First-principles data

When a hafnium substitutional on tantalum (Hf_Ta) in Fe4ScTa [F-43m, no. 216] (1/4 substitution) is calculated with MS-B86bl (remark: doubtful: it includes the strain energy of another functional's geometry), the substitution energy E_sub is -0.50 eV.